| compound | system | functional | remark | contribution of the assigned motion to the band [%] |
|---|---|---|---|---|
| α-cristobalite SiO2(101) with a single-silanol density of 4.9 nm⁻² | band of the twist of CH2 bonded to C and N (2 modes per cell) at the reacting site after the step O-H* + SiMe3(NEt2) → O-SiMe2(NEt2)* + CH4, 1.6 nm² cell | r2SCAN+rVV10 | the product may have lower forms | 73 |